Crystal & Space group & System & Theory & Remark & Highest Γ-point phonon frequency [cm^-1] \\
\hline
orthorhombic TaMo & Cmmm, orthorhombic & +2.25% biaxial strain in the (100) plane, other dimensions held & PBE & without LO-TO splitting & 191 \\